* TaMoNiPt [No. 47]: GGA-PBEsol lowest optical phonon at the zone centre (negative if imaginary) 124.8 cm⁻¹